Relaxed structures from a DFT study of an O vacancy near the interface of SiO2 on GaN(1-100)

They can include metastable forms and reference structures, such as a clean host or a free molecule. Learned potentials proposed many of the starting structures, and made any amorphous part.

A periodic cell (Ga80H4N80O69Si35, charge +1, net moment 1 μB), relaxed in r2SCAN:
268
Lattice="12.7344 0 0 0 10.3688 0 -0.7418 0.9081 25.2844" pbc="T T T"
N 10.905 4.712 0.413
Ga 10.925 2.74 0.586
N 4.591 4.845 0.639
Ga 10.954 7.943 0.628
Ga 1.409 8.058 0.597
N 10.873 9.899 0.629
N 1.482 10.048 0.6
Ga 1.427 2.809 0.688
N 7.727 4.637 0.711
N 1.416 4.762 0.67
Ga 7.758 8.029 0.693
Ga 4.613 2.891 0.806
Ga 4.563 8.063 0.785
N 4.638 10.021 0.826
Ga 7.752 2.719 0.945
N 7.717 9.994 0.907
Ga 12.539 0.252 1.488
Ga 9.361 5.381 1.547
Ga 12.5 5.439 1.461
N 12.531 2.203 1.575
Ga 2.987 5.496 1.594
N 9.367 7.328 1.623
N 12.565 7.391 1.583
Ga 9.37 0.225 1.714
Ga 3.005 0.294 1.691
N 3.002 2.245 1.692
N 9.427 2.171 1.726
Ga 6.185 5.444 1.656
N 2.936 7.437 1.673
N 6.173 7.386 1.682
Ga 6.167 0.279 1.835
N 6.134 2.219 1.839
Ga 12.54 2.844 3.413
N 3.004 4.831 3.441
N 9.388 4.795 3.426
N 12.539 4.807 3.35
Ga 12.56 8.029 3.416
N 12.557 9.993 3.377
Ga 9.405 2.842 3.518
Ga 2.998 2.875 3.505
N 6.191 4.822 3.501
Ga 2.971 8.047 3.497
Ga 6.189 8.022 3.516
Ga 9.384 7.993 3.457
N 2.996 10.004 3.507
N 9.385 9.951 3.526
Ga 6.182 2.872 3.609
N 6.18 9.97 3.616
Ga 10.986 5.444 4.348
Ga 1.384 5.455 4.333
Ga 10.995 0.248 4.38
Ga 1.382 0.274 4.369
N 1.386 2.231 4.388
N 10.994 2.205 4.422
Ga 7.81 5.447 4.388
Ga 4.585 5.468 4.392
N 1.385 7.406 4.417
N 4.571 7.413 4.427
N 7.797 7.392 4.421
N 10.99 7.393 4.393
Ga 4.572 0.272 4.458
Ga 7.805 0.252 4.452
N 4.569 2.226 4.468
N 7.81 2.212 4.456
Ga 1.403 2.867 6.218
Ga 10.979 2.86 6.242
N 1.413 4.824 6.2
N 4.617 4.825 6.236
N 7.824 4.817 6.24
N 10.999 4.816 6.217
Ga 10.995 8.041 6.228
Ga 1.41 8.053 6.246
N 1.406 10.008 6.224
N 10.991 9.996 6.236
Ga 4.597 2.871 6.275
Ga 7.813 2.862 6.273
Ga 7.805 8.042 6.252
Ga 4.593 8.053 6.26
N 4.588 10.001 6.285
N 7.803 9.993 6.285
Ga 3.012 5.472 7.106
Ga 6.225 5.464 7.136
Ga -0.167 0.275 7.162
Ga 2.989 0.276 7.162
Ga 6.196 0.274 7.166
Ga 9.404 0.271 7.169
N -0.174 2.232 7.172
N 2.989 2.23 7.159
N 6.207 2.231 7.176
N 9.397 2.228 7.206
Ga -0.156 5.464 7.156
Ga 9.421 5.456 7.16
N -0.158 7.413 7.211
N 2.997 7.422 7.205
N 6.195 7.414 7.171
N 9.411 7.408 7.166
N 3.058 4.826 8.948
Ga -0.188 2.878 8.987
Ga 3.017 2.87 8.969
Ga 6.226 2.88 8.997
Ga 9.387 2.874 9.042
N -0.11 4.837 9.045
N 6.259 4.834 8.983
N 9.456 4.825 9.014
Ga -0.151 8.066 9.047
Ga 3.023 8.078 9.046
Ga 6.207 8.062 9
Ga 9.422 8.059 8.991
N -0.161 10.013 9.009
N 3.006 10.02 9.008
N 6.195 10.01 9
N 9.396 10.015 9.015
Ga 4.662 5.481 9.844
N 1.407 2.232 9.874
N 4.619 2.229 9.876
Ga 1.513 5.542 9.868
Ga 7.862 5.458 9.916
N 7.821 7.413 9.875
Ga 4.605 10.64 9.921
Ga 10.988 10.644 9.933
Ga 7.78 10.675 9.902
N 10.98 2.239 9.966
N 7.779 2.26 9.995
Ga 11.028 5.453 9.995
N 4.608 7.431 9.984
N 11.005 7.402 9.963
Ga 1.426 10.6 9.956
N 1.443 7.474 10.07
Ga 1.362 2.772 11.666
Ga 4.584 2.858 11.674
N 4.661 4.83 11.679
Ga 7.837 8.11 11.655
N 7.749 10.059 11.718
Ga 10.963 2.885 11.798
N 7.886 4.832 11.759
Ga 11.005 8.01 11.787
Ga 4.658 8.108 11.832
N 1.429 9.963 11.796
N 4.589 10.025 11.754
N 10.986 9.966 11.751
Ga 7.729 2.898 11.863
N 11.06 4.83 11.859
Ga 1.436 8.047 12.017
Ga 3.037 5.601 12.312
N 2.98 2.169 12.497
Ga 6.271 5.489 12.601
N 6.309 7.423 12.612
Ga 9.37 10.63 12.623
N -0.174 2.138 12.664
N 9.358 2.199 12.677
N 9.37 7.458 12.668
Ga -0.181 10.541 12.731
Ga 6.166 10.637 12.744
N 6.06 2.255 12.848
Ga 9.415 5.471 12.826
Ga 3.018 10.61 12.782
N 1.694 4.421 12.889
N -0.177 7.287 12.93
Ga -0.15 5.324 13.055
N 3.161 7.4 13.076
H 9.408 2.479 13.66
Si 2.602 3.173 13.861
O 6.361 4.599 14.168
O 6.103 9.59 14.242
O 9.218 9.813 14.217
Si -0.082 2.728 14.325
Si 6.412 8.019 14.279
Si 9.266 8.216 14.28
O -0.119 9.584 14.289
H 2.981 10.333 14.272
Si 5.649 3.194 14.351
O 4.024 3.539 14.492
O 12.174 4.248 14.463
Si 12.209 8.06 14.528
O 9.411 5.075 14.594
O 1.479 2.525 14.815
O 5.255 7.096 14.938
Si 3.66 7.402 14.867
O 7.868 7.657 14.909
O 10.657 7.778 14.958
O 11.643 1.716 15.062
O 6.002 2.368 15.678
O 2.929 6.232 15.739
O 0.218 7.271 15.713
O 3.588 8.808 15.687
Si 9.269 4.624 16.131
O 7.785 4.065 16.407
O 10.24 3.376 16.469
Si 11.217 2.125 16.573
Si 7.016 2.757 16.897
O 7.953 1.464 17.094
O 10.508 0.882 17.301
O -0.136 2.539 17.287
O 9.53 5.72 17.284
Si 0.096 7.43 17.344
Si 3.837 9.038 17.299
Si 2.798 6.235 17.401
O 0.36 9.011 17.57
O 2.735 10.165 17.678
O 1.252 6.408 17.842
O 3.609 7.543 17.906
O 5.233 9.509 17.988
Si 9.119 1.06 18.126
O 3.403 4.915 18.101
O 11.472 7.103 18.118
O 6.298 3.12 18.282
Si 1.372 9.845 18.501
Si 10.07 6.458 18.61
Si 0.352 2.364 18.817
O 8.778 10.056 18.828
O 1.622 3.281 19.045
O 0.71 0.813 19.079
O 8.941 7.519 19.061
O 9.335 2.259 19.203
Si 3.038 3.927 19.355
O 4.126 2.758 19.556
Si 5.581 9.776 19.583
Si 5.717 2.513 19.657
O 1.791 8.837 19.669
O 6.043 0.945 19.763
O 11.898 2.856 19.774
Si 8.467 8.848 19.835
O 10.368 5.569 19.949
O 6.848 8.861 20.069
Si 10.485 2.349 20.357
O 4.234 9.578 20.481
O 2.942 4.713 20.758
Si 2.879 8.744 20.849
O 10.728 0.85 20.87
O 6.385 3.242 20.945
O 3.365 7.238 20.998
O 8.09 5.282 21.16
O 5.392 5.639 21.2
O 9.365 9.021 21.195
Si 9.693 5.028 21.328
O 9.988 3.435 21.44
Si 3.811 5.816 21.535
Si 6.647 4.695 21.605
O 12.022 9.005 21.754
Si 10.64 9.877 21.76
O 2.014 9.184 22.125
O 10.299 5.705 22.708
Si 0.537 9.318 22.78
O 3.462 5.732 23.13
O 0.295 10.907 23.116
O 6.683 4.686 23.225
O 10.507 10.425 23.27
O 2.638 0.897 23.84
O 8.218 11.056 23.82
O 8.267 6.634 23.949
O 5.439 11.084 23.889
Si 9.873 6.46 24.092
O 5.617 6.838 24.12
O 0.522 8.456 24.145
Si 9.756 1.046 24.267
Si 1.105 1.305 24.256
Si 6.897 5.887 24.269
O 10.455 7.918 24.348
O 10.112 2.61 24.355
O 0.811 2.871 24.369
Si 4.028 6.611 24.359
Si 6.872 1.181 24.547
Si 4.04 1.313 24.498
O 4.087 2.908 24.547
O 3.449 8.088 24.513
H 7.053 8.737 24.47
O 6.972 2.752 24.675
H 0.709 6.004 24.987

A periodic cell (Ga80H4N80O69Si35, charge +1, net moment 1 μB), relaxed in r2SCAN:
268
Lattice="12.7344 0 0 0 10.3688 0 -0.7418 0.9081 25.2844" pbc="T T T"
N 10.904 4.697 0.419
Ga 10.917 2.725 0.596
N 4.583 4.827 0.643
Ga 10.947 7.93 0.636
Ga 1.403 8.047 0.588
N 10.863 9.886 0.64
N 1.47 10.038 0.604
Ga 1.417 2.797 0.706
N 7.722 4.62 0.719
N 1.409 4.748 0.681
Ga 7.748 8.01 0.7
Ga 4.604 2.874 0.816
Ga 4.555 8.044 0.787
N 4.628 10.003 0.832
N 7.706 9.975 0.913
Ga 7.742 2.701 0.956
Ga 12.529 0.237 1.498
Ga 12.494 5.425 1.472
N 12.521 2.187 1.587
Ga 9.355 5.363 1.553
Ga 2.98 5.48 1.603
N 9.36 7.311 1.628
N 12.562 7.377 1.584
Ga 9.359 0.208 1.722
Ga 2.995 0.276 1.697
N 2.994 2.228 1.704
N 9.418 2.155 1.736
Ga 6.175 5.425 1.665
N 2.926 7.422 1.672
N 6.163 7.366 1.688
Ga 6.156 0.261 1.842
N 6.124 2.201 1.849
Ga 12.528 2.826 3.425
N 2.99 4.812 3.45
N 9.371 4.777 3.433
N 12.527 4.789 3.359
Ga 12.55 8.009 3.42
N 12.545 9.974 3.383
Ga 9.392 2.824 3.529
Ga 2.986 2.856 3.517
N 6.169 4.803 3.511
Ga 2.957 8.027 3.501
Ga 6.172 8.002 3.523
Ga 9.371 7.974 3.464
N 9.371 9.932 3.531
N 2.983 9.983 3.511
Ga 6.167 2.853 3.619
N 6.165 9.95 3.622
Ga 1.373 5.433 4.349
Ga 10.981 0.229 4.384
Ga 1.37 0.254 4.377
N 1.375 2.21 4.4
N 10.982 2.186 4.43
Ga 4.565 5.447 4.412
Ga 7.789 5.428 4.394
Ga 10.971 5.425 4.352
N 1.373 7.384 4.423
N 4.555 7.392 4.436
N 7.781 7.372 4.424
N 10.978 7.374 4.396
Ga 7.79 0.233 4.455
Ga 4.557 0.251 4.465
N 4.555 2.206 4.481
N 7.795 2.193 4.465
Ga 1.39 2.843 6.234
N 1.396 4.799 6.216
N 7.789 4.798 6.245
N 10.975 4.797 6.217
Ga 10.98 8.02 6.233
N 1.393 9.982 6.229
N 10.973 9.974 6.236
Ga 7.792 2.843 6.282
Ga 10.969 2.84 6.251
Ga 4.579 2.85 6.29
N 4.584 4.804 6.261
Ga 1.394 8.026 6.254
Ga 4.57 8.027 6.271
Ga 7.783 8.023 6.255
N 4.571 9.977 6.29
N 7.784 9.974 6.287
Ga 9.39 5.439 7.148
N -0.186 2.206 7.186
N 2.978 2.204 7.178
N 6.189 2.212 7.193
N 9.382 2.209 7.206
Ga -0.181 5.437 7.164
Ga 2.981 5.442 7.155
Ga 6.193 5.441 7.156
N -0.175 7.388 7.217
N 2.977 7.393 7.22
N 6.174 7.391 7.179
N 9.39 7.391 7.165
Ga -0.184 10.618 7.161
Ga 2.974 10.617 7.171
Ga 6.179 10.622 7.167
Ga 9.386 10.622 7.165
Ga 2.999 2.844 8.993
Ga -0.187 2.851 9.007
Ga 6.202 2.861 9.016
Ga 9.373 2.859 9.037
N -0.169 4.808 9.033
N 3.001 4.802 9.011
N 6.212 4.815 9.014
N 9.401 4.809 8.994
Ga 6.18 8.039 9.005
Ga 9.397 8.049 8.985
N -0.181 9.981 9.002
N 2.988 9.979 9.015
N 6.179 9.988 8.998
N 9.376 10.002 9.01
Ga -0.157 8.032 9.057
Ga 2.986 8.032 9.064
N 1.412 2.198 9.906
N 4.603 2.207 9.917
Ga 1.42 5.448 9.939
Ga 4.612 5.446 9.888
Ga 7.827 5.448 9.919
N 7.797 7.402 9.881
Ga 1.403 10.601 9.93
Ga 4.59 10.616 9.912
Ga 10.971 10.639 9.918
Ga 7.763 10.661 9.897
N 7.769 2.246 9.994
N 10.966 2.228 9.964
Ga 10.963 5.446 9.953
N 4.585 7.394 9.993
N 10.976 7.4 9.962
N 1.427 7.39 10.093
Ga 1.447 2.833 11.701
Ga 4.584 2.819 11.731
N 4.64 4.798 11.747
Ga 7.812 8.105 11.659
N 4.609 9.978 11.74
N 10.966 10.005 11.745
N 7.738 10.052 11.714
Ga 10.976 2.892 11.788
N 1.457 4.814 11.825
N 7.868 4.829 11.765
N 10.956 4.839 11.806
Ga 4.645 8.056 11.827
Ga 10.965 8.057 11.773
N 1.369 9.932 11.754
Ga 7.747 2.893 11.852
Ga 1.393 8.024 11.984
N 2.995 2.104 12.585
N -0.118 2.208 12.648
Ga 3.075 5.466 12.568
Ga 6.275 5.477 12.622
N 6.29 7.408 12.633
Ga 9.354 10.644 12.619
N 9.374 2.208 12.675
N 9.345 7.472 12.675
Ga 2.983 10.467 12.707
Ga -0.193 10.602 12.714
Ga 6.17 10.627 12.746
Ga -0.197 5.439 12.755
Ga 9.394 5.484 12.835
N 6.107 2.253 12.863
N -0.232 7.379 12.902
N 3.126 7.344 13.077
H 9.413 2.488 13.658
O 6.468 4.623 14.213
O 6.087 9.594 14.25
O 9.168 9.831 14.213
Si 3.043 2.334 14.321
Si 0.05 2.898 14.254
O -0.174 4.475 14.279
Si 6.385 8.022 14.295
Si 9.236 8.235 14.283
O -0.195 9.679 14.288
Si 5.751 3.216 14.362
O 4.116 3.571 14.426
Si 12.171 8.137 14.511
O 9.584 5.088 14.606
O 1.552 2.623 14.822
Si 3.61 7.452 14.844
O 7.845 7.655 14.917
O 11.675 2.033 15.033
O 5.204 7.133 14.964
O 10.632 7.822 14.963
H 3.618 1.204 15.064
O 3.509 8.892 15.607
O 6.042 2.36 15.687
O 2.849 6.278 15.679
O 0.222 7.429 15.716
Si 9.437 4.63 16.144
O 8.166 3.643 16.213
Si 11.371 2.305 16.599
O 10.708 3.764 16.678
Si 7.117 2.645 16.875
O 10.458 1.098 17.132
O 7.828 1.247 17.225
Si 3.752 9.08 17.238
O 0.067 2.335 17.33
O 9.241 5.731 17.313
Si 2.714 6.27 17.336
Si 0.006 7.458 17.339
O 2.599 10.148 17.635
O 1.18 6.445 17.815
O 3.567 7.565 17.81
O 0.201 9.01 17.757
O 5.141 9.579 17.922
O 3.304 4.933 18.006
O 11.343 7.013 17.969
Si 9.164 1.035 18.099
O 6.453 3.252 18.21
Si 9.965 6.429 18.585
Si 1.329 9.797 18.59
O 9.084 9.981 18.786
Si 0.426 2.29 18.905
O 8.882 7.489 19.125
O 9.332 2.23 19.192
O 1.677 3.226 19.169
O 0.761 0.756 19.291
Si 3.048 4.011 19.33
O 4.237 2.949 19.504
Si 5.571 9.887 19.49
O 6.043 1.053 19.614
Si 5.813 2.638 19.571
O 11.894 2.842 19.722
O 1.884 8.748 19.665
Si 8.509 8.887 19.814
O 10.366 5.559 19.913
O 6.883 9.018 19.944
Si 10.487 2.353 20.342
O 4.255 9.705 20.442
O 2.937 4.888 20.677
O 10.738 0.876 20.902
O 6.499 3.265 20.898
Si 2.952 8.81 20.868
O 3.563 7.369 21.129
O 8.123 5.333 21.182
O 5.426 5.615 21.199
O 9.349 9.051 21.213
Si 9.719 5.047 21.319
O 10 3.45 21.417
Si 3.863 5.871 21.544
Si 6.698 4.703 21.609
O 12.027 9.023 21.744
Si 10.64 9.89 21.77
O 2.023 9.262 22.095
O 10.328 5.712 22.704
Si 0.546 9.348 22.765
O 3.477 5.706 23.125
O 0.282 10.929 23.116
O 6.713 4.665 23.227
O 10.506 10.411 23.29
O 8.21 11.043 23.828
O 2.626 0.893 23.852
O 5.429 11.068 23.894
O 8.276 6.616 23.959
Si 9.883 6.448 24.096
O 5.62 6.809 24.12
O 0.546 8.473 24.122
Si 9.748 1.034 24.279
Si 1.095 1.307 24.266
Si 6.905 5.867 24.276
O 10.102 2.598 24.363
O 0.807 2.874 24.382
Si 4.03 6.588 24.362
O 10.464 7.905 24.357
Si 4.032 1.299 24.508
O 3.453 8.066 24.512
H 7.041 8.716 24.477
Si 6.862 1.164 24.555
O 4.083 2.894 24.556
O 6.957 2.735 24.686
H 0.703 5.981 24.995

A periodic cell (Ga80H4N80O69Si35, charge +2), relaxed in HSE06:
268
Lattice="12.7344 0 0 0 10.3688 0 -0.7418 0.9081 25.2844" pbc="T T T"
N 10.901 4.694 0.422
Ga 10.919 2.722 0.586
N 4.584 4.824 0.649
Ga 10.949 7.926 0.633
Ga 1.404 8.043 0.598
N 10.87 9.882 0.631
N 1.477 10.033 0.61
Ga 1.421 2.792 0.693
N 7.72 4.618 0.72
N 1.411 4.744 0.679
Ga 7.749 8.015 0.701
Ga 4.607 2.869 0.808
Ga 4.558 8.045 0.794
N 4.632 10.001 0.835
Ga 7.744 2.698 0.937
N 7.709 9.979 0.914
Ga 12.533 0.235 1.486
Ga 9.354 5.364 1.541
Ga 12.495 5.423 1.458
N 12.524 2.186 1.579
Ga 2.982 5.479 1.596
N 9.362 7.312 1.629
N 12.561 7.374 1.591
Ga 9.365 0.208 1.709
Ga 3 0.276 1.691
N 2.997 2.227 1.698
N 9.418 2.154 1.724
Ga 6.179 5.426 1.656
N 2.928 7.42 1.682
N 6.166 7.367 1.694
Ga 6.16 0.263 1.835
N 6.129 2.202 1.841
Ga 12.534 2.825 3.409
N 3 4.813 3.45
N 9.377 4.778 3.425
N 12.535 4.789 3.356
Ga 12.557 8.011 3.416
N 12.554 9.975 3.382
Ga 9.397 2.824 3.51
Ga 2.994 2.856 3.504
N 6.183 4.805 3.508
Ga 2.966 8.03 3.5
Ga 6.183 8.005 3.52
Ga 9.379 7.977 3.456
N 9.38 9.934 3.527
N 2.993 9.986 3.513
Ga 6.178 2.855 3.605
N 6.175 9.953 3.621
Ga 1.381 5.436 4.327
Ga 10.974 5.427 4.33
Ga 7.801 0.235 4.447
Ga 10.99 0.229 4.373
Ga 1.379 0.255 4.365
N 1.382 2.212 4.391
N 10.986 2.186 4.416
Ga 7.803 5.431 4.385
Ga 4.581 5.451 4.391
N 1.381 7.386 4.428
N 4.564 7.395 4.441
N 7.792 7.376 4.427
N 10.986 7.376 4.399
Ga 4.569 0.254 4.456
N 4.565 2.209 4.471
N 7.805 2.196 4.457
Ga 1.399 2.843 6.211
Ga 10.969 2.836 6.226
N 1.411 4.805 6.212
N 7.813 4.803 6.244
N 10.98 4.795 6.204
Ga 1.41 8.034 6.247
Ga 7.802 8.029 6.249
Ga 10.988 8.026 6.225
N 1.408 9.987 6.229
N 10.988 9.978 6.238
Ga 7.808 2.848 6.266
Ga 4.598 2.85 6.27
N 4.612 4.807 6.251
Ga 4.593 8.038 6.264
N 4.586 9.985 6.292
N 7.8 9.98 6.288
Ga -0.187 5.446 7.105
Ga 9.408 5.444 7.149
Ga 3.017 5.454 7.095
Ga 6.221 5.454 7.14
Ga 2.989 0.257 7.159
Ga 6.196 0.261 7.163
Ga 9.4 0.257 7.163
N -0.181 2.207 7.159
N 2.989 2.215 7.16
N 6.205 2.219 7.179
N 9.393 2.214 7.203
N -0.156 7.391 7.225
N 2.992 7.399 7.23
N 6.192 7.403 7.181
N 9.408 7.395 7.171
Ga -0.169 10.618 7.152
Ga -0.204 2.838 8.962
Ga 3.02 2.841 8.963
Ga 6.228 2.876 8.989
Ga 9.383 2.864 9.03
N -0.158 4.804 9.017
N 3.039 4.81 9.002
N 6.242 4.832 8.997
N 9.444 4.816 9.005
Ga 6.215 8.06 9.001
Ga 9.42 8.053 8.986
N -0.153 9.988 9.012
N 3.008 10 9.016
N 6.197 10.005 9.004
N 9.398 10.007 9.015
Ga -0.161 8.05 9.054
Ga 3.038 8.065 9.062
Ga 1.441 5.561 9.625
N 1.401 2.214 9.847
N 4.621 2.228 9.875
Ga 4.662 5.493 9.867
Ga 7.859 5.457 9.908
N 7.823 7.413 9.883
Ga 1.429 10.583 9.947
Ga 4.612 10.635 9.921
Ga 10.988 10.632 9.928
Ga 7.784 10.674 9.898
N 10.978 2.228 9.96
N 7.778 2.26 9.992
Ga 10.996 5.451 9.986
N 4.615 7.434 10.006
N 11.006 7.397 9.972
N 1.464 7.382 10.128
Ga 1.368 2.748 11.625
Ga 4.608 2.862 11.664
N 4.698 4.847 11.697
N 7.92 4.834 11.749
Ga 7.854 8.123 11.658
N 10.999 9.974 11.748
N 7.759 10.07 11.717
Ga 10.972 2.887 11.784
N 11.07 4.834 11.841
Ga 11.013 8.021 11.793
Ga 4.692 8.129 11.842
N 1.441 9.95 11.788
N 4.604 10.039 11.761
Ga 7.748 2.903 11.853
Ga 1.447 8.042 12.055
N 2.988 2.173 12.468
N -0.151 2.157 12.65
Ga 6.337 5.508 12.592
Ga 3.248 5.594 12.615
N 6.33 7.437 12.624
Ga 9.382 10.637 12.618
N 9.374 2.205 12.668
N 1.727 4.494 12.7
N 9.384 7.467 12.67
Ga -0.171 10.55 12.727
Ga 6.185 10.654 12.749
N 6.071 2.279 12.848
Ga 9.436 5.481 12.832
Ga 3.026 10.611 12.775
N -0.163 7.303 12.935
Ga -0.141 5.353 13.004
N 3.197 7.425 13.123
H 9.421 2.486 13.648
Si 2.605 3.207 13.78
O 6.386 4.633 14.161
O 6.122 9.606 14.238
O 9.232 9.822 14.207
Si -0.066 2.77 14.305
Si 5.657 3.242 14.333
Si 6.436 8.041 14.291
Si 9.283 8.23 14.28
O -0.103 9.597 14.278
H 2.962 10.346 14.273
O 4.019 3.681 14.369
O 12.226 4.295 14.42
Si 12.221 8.08 14.54
O 9.421 5.088 14.594
O 1.506 2.621 14.774
Si 3.697 7.47 14.927
O 7.889 7.676 14.912
O 10.673 7.794 14.949
O 11.675 1.759 15.046
O 5.279 7.13 14.96
O 5.934 2.433 15.681
O 0.23 7.318 15.732
O 3.631 8.877 15.714
O 2.943 6.29 15.753
Si 9.271 4.634 16.131
O 10.266 3.404 16.446
O 7.79 4.056 16.38
Si 11.223 2.142 16.561
Si 6.993 2.776 16.892
O 7.922 1.477 17.071
O 10.477 0.894 17.233
O -0.134 2.526 17.289
O 9.509 5.722 17.291
Si 3.836 9.085 17.338
Si 2.796 6.273 17.422
Si 0.089 7.458 17.366
O 0.342 9.033 17.617
O 2.713 10.193 17.685
O 1.251 6.441 17.849
O 3.608 7.581 17.911
O 5.222 9.551 18.029
Si 9.105 1.069 18.087
O 3.397 4.949 18.104
O 11.457 7.101 18.104
O 6.293 3.135 18.28
Si 1.366 9.871 18.532
Si 10.055 6.471 18.61
Si 0.351 2.385 18.825
O 8.771 10.065 18.787
O 1.614 3.315 19.03
O 8.931 7.54 19.044
O 0.716 0.841 19.106
O 9.351 2.255 19.166
Si 3.03 3.953 19.353
O 4.117 2.785 19.539
Si 5.582 9.806 19.622
Si 5.704 2.54 19.659
O 1.814 8.868 19.687
O 6.027 0.977 19.79
O 11.892 2.882 19.765
Si 8.47 8.873 19.815
O 10.352 5.596 19.952
O 6.857 8.896 20.076
Si 10.48 2.361 20.339
O 4.246 9.585 20.526
O 2.942 4.73 20.757
O 10.735 0.874 20.868
O 6.37 3.275 20.937
Si 2.885 8.758 20.878
O 3.354 7.248 21.017
O 8.081 5.301 21.164
O 5.386 5.663 21.222
O 9.377 9.048 21.162
Si 9.68 5.04 21.325
O 9.966 3.446 21.411
Si 3.804 5.827 21.547
Si 6.641 4.717 21.611
Si 10.644 9.895 21.746
O 12.021 9.018 21.75
O 2.007 9.188 22.143
O 10.283 5.695 22.714
Si 0.527 9.316 22.788
O 3.456 5.725 23.138
O 0.283 10.899 23.134
O 6.691 4.686 23.229
O 10.492 10.422 23.26
O 8.209 11.034 23.837
O 2.629 0.881 23.855
O 5.429 11.059 23.901
O 8.264 6.629 23.978
Si 9.868 6.446 24.1
O 5.61 6.823 24.143
O 0.511 8.45 24.147
Si 9.747 1.03 24.269
Si 1.1 1.292 24.266
Si 6.893 5.88 24.279
O 10.099 2.59 24.363
O 0.808 2.855 24.38
Si 4.022 6.592 24.372
O 10.457 7.895 24.364
Si 4.032 1.291 24.506
O 3.441 8.062 24.533
H 7.035 8.723 24.474
Si 6.861 1.16 24.552
O 4.08 2.883 24.557
O 6.954 2.729 24.672
H 0.706 5.98 24.996
